Q: What does HSE12s give for GeTe₂ [C2/c]?
A: The calculated band-gap energy is 0.38 eV.
Measurements on GeTe2 (amorphous) find an optical gap of 0.85 eV (film, as-deposited by vacuum evaporation, Tauc plot).

Task: estimate the DFT-r2SCAN result for VCoSi [Pnma].
Answer: formation energy -0.56 eV atom⁻¹